First-principles data

Q: What does rev-vdW-DF2 give for CH3Br/Mo(321) (remark: this method missed its lab check on binding energies)?
A: The harmonic free energy of adsorption at 10 Pa (200 °C) is 0.06 eV, the harmonic free energy of adsorption at 10 Pa (300 °C) is 0.27 eV and the harmonic free energy of adsorption at 10 Pa (400 °C) is 0.48 eV.

Task: estimate the DFT-r2SCAN result for an O atom (bonded to 1 In and 3 Zn; 3.77 Å from the defect) at interstitial H (charge +1; as a hydroxyl; nearest metals Zn at 2.5 Å, In at 2.6 Å, Ga at 2.7 Å, In at 2.8 Å and Zn at 2.9 Å) in amorphous 1:1:4 indium-gallium-zinc oxide (remark: such values missed their lab check; a learned potential made the glass).
Answer: quadrupole coupling C_Q of ¹⁷O 3.95 MHz and field-gradient asymmetry η 0.23

Q: What does rev-vdW-DF2 give for outward diffusion of N at the ferromagnetic Co(0001) surface (2.1 N/nm², most stable site at 2.15–4.3 Å depth → most stable site at depth ≤ 2.15 Å)?
A: The overall barrier (without zero-point energy) is 1.49 eV, the zero-point correction to the barrier is -0.01 eV and the rate prefactor (300 °C) is 7.4e+12 s⁻¹.

Task: estimate the r2SCAN+rVV10 result for the reaction Si-CH3 + HBr → Si-Br + CH4 of one molecule with one Si-CH3 bond in carbon-doped oxide (SiCOH) with two CH3 for every three Si (amorphous Si27C18O45H54 model) (reactant state with the molecule at one bond selected as typical: 1.84 Å long, 3 O and 1 C on the attacked Si, 3 H and 1 Si on the outgoing C, whose other bonds lie at 110°, 112° and 112° to it) (remark: the glass is a bond-switching model).
Answer: distance from the attacked Si to the leaving C 1.84 Å, distance from the attacked Si to the molecule's Br 6.22 Å, distance from the molecule's Br to the transferred H 1.44 Å and distance from the leaving C to the transferred H 5.52 Å

Q: What does ωB97X-D3(BJ) give for gaseous AlH(CF3) (name: hydrido(trifluoromethyl)aluminium)?
A: The Hirshfeld charge on the Al atom is 0.41 e, the Hirshfeld charge on the H atom is -0.14 e, the Hirshfeld charge on the trifluoromethyl ligand is -0.27 e, the Hirshfeld spin population on the Al atom is 0.80, the Hirshfeld spin population on the H atom is 0.09 and the Hirshfeld spin population on the trifluoromethyl ligand is 0.10.

Task: estimate the r2SCAN+rVV10 result for a surface Ru atom (bonded to 9 Ru, and to C of the adsorbate; 0.1 Å above the adsorbate-free surface's top heavy atom; one of 2 alike) beside intact adsorbed CH2 on bare Ru(0001) (coverage 0.99 per nm²).
Answer: shortest bond length Ru-Ru 2.60 Å, longest bond length Ru-Ru 2.84 Å and bond length Ru-C (to the adsorbate) 2.06 Å

Q: What does HSE06 on r2SCAN geometries give for an In atom (with a share of the trapped electrons; neighbours O at 2.14, 2.17 and 2.18 Å; nearest metal In at 3.07 Å; 1.49 Å from the defect) at an O vacancy (charge 0; the missing O was bonded to 4 In; nearest metals In at 1.5 Å, In at 2.1 Å, In at 2.2 Å, In at 2.6 Å and Zn at 3.7 Å) in amorphous 5:1:6 indium-gallium-zinc oxide (remark: such values missed their lab check, which had only other elements; a learned potential made the glass; the sign means little, as η is near 1)?
A: The quadrupole coupling C_Q of ¹¹⁵In is -348 MHz and the field-gradient asymmetry η is 0.89.

Task: estimate the r2SCAN+rVV10 result for antipolar orthorhombic (Pbca) Hf0.25Zr0.75O2 with Ce on 3.12% of the cation sites (stress-free, one quasi-random Zr24Hf7CeO64 cell).
Answer: shortest edge of the pseudocubic cell 5.038 Å, middle edge of the pseudocubic cell 5.088 Å and longest edge of the pseudocubic cell 5.260 Å

Q: What does r2SCAN+rVV10 give for one H2 molecule in Al3O3N in non-crystalline form (single-cell bottleneck in a ring containing 4 aluminum and 4 oxygen atoms, center-to-nearest-atom distance 1.89 Å in the pristine glass, closest approach 1.96 Å between H and O, evaluated at the transition state) (remark: a learned potential made the glass; bonds of the glass change; for the intact gas, which may also react with the glass)?
A: The Bader charge of the molecule is -0.07 e, the bond length in the molecule is 0.740 Å, the largest displacement of an atom of the glass is 0.38 Å and the strain energy of the glass is 0.59 eV.

Q: What does r2SCAN+rVV10 give for the reaction MoF6 → MoF5* + F* (with one of the surface's O pulled off it and onto the Mo in the product's settled form) on a-Ta2O5 (4.7 OH/nm²) (1.27 nm² periodic slab model) (remark: this method missed its lab check on barriers; includes a surface proton's move; one patch of a glass that a learned potential made; the slab has a lower form)?
A: The activation barrier (from the adsorbed state) is 0.60 eV.

Q: What does B3LYP-D4/C-PCM with no outer waters give for [Ga(H2PO4)2(H2O)4]+ (solvent: water) (octahedral, singlet, ligand bound by 2 phosphoryl O, protonated at phosphoryl O ×4; ligand, in any protonation state: phosphate)?
A: The bond length from Ga to the ligand's phosphoryl O is 1.941 Å, the shortest bond length from Ga to water is 2.016 Å and the longest bond length from Ga to water is 2.044 Å.

Q: What does HSE06 on r2SCAN geometries give for an In atom (neighbours O at 2.07, 2.08, 2.10, 2.17 and 2.24 Å; nearest metal Ga at 2.92 Å; 2.35 Å from the defect) at an O vacancy (charge +1; the missing O was bonded to 3 In; nearest metals In at 2.0 Å, In at 2.2 Å, In at 2.3 Å, Ga at 3.3 Å and Ga at 3.7 Å) in low-density a-InGaZnO4 model with ρ = 4.75 g·cm⁻³ (remark: a learned potential made the glass; this form is never the stable one in HSE06)?
A: The net s spin on the atom (in its PAW sphere) is 0.011 electrons, the net p spin on the atom (in its PAW sphere) is 0.004 electrons and the net d spin on the atom (in its PAW sphere) is 0.003 electrons.

Task: estimate the HSE06 on r2SCAN geometries result for a Ga atom (bonded to 5 O at 1.85 to 2.00 Å) in amorphous ternary oxide containing indium and gallium in a mole ratio of 1 to 1 (pristine structure from quench run 4) (remark: such values missed their lab check; a learned potential made the glass).
Answer: quadrupole coupling C_Q of ⁷¹Ga -14.0 MHz

Q: What does HSE06 on r2SCAN geometries give for an In atom (bonded to 5 O; 2.57 Å from the defect) at interstitial H (charge -1; as a hydroxyl; nearest metals Zn at 2.4 Å, Zn at 2.4 Å, In at 2.5 Å, In at 2.6 Å and Zn at 3.4 Å) in amorphous In-Zn oxide (In:Zn = 1:3) (remark: such values missed their lab check, which had only other elements; a learned potential made the glass; it may ionize in a larger cell; metals trap two of the electrons, and in HSE06 such forms are almost never as stable as charge +1)?
A: The quadrupole coupling C_Q of ¹¹⁵In is 289 MHz.

Q: What does ωB97X-D3(BJ) give for the intermediate complex on the reactant side of the transition state for the gas-phase insertion RuCl2(CO)3 + SiH2 → Ru(SiH2Cl)Cl(CO)3 (spin singlet)?
A: The Ru-Cl distance (bond that the reaction breaks) is 2.43 Å, the Ru-Cl Mayer bond order (bond that the reaction breaks) is 0.52, the Ru-Si distance (bond that the reaction forms) is 2.82 Å, the Ru-Si Mayer bond order (bond that the reaction forms) is 0.29, the Si-Cl distance (bond that the reaction forms) is 2.23 Å and the Si-Cl Mayer bond order (bond that the reaction forms) is 0.76.

Q: What does rev-vdW-DF2 give for adsorbed CH3CH(CH3)NC(CH3)N on Al/Ni-terminated NiAl(110) (remark: this method missed its lab check)?
A: The formation energy (against CH4(g), NH3(g) and H2(g)) is 3.46 eV.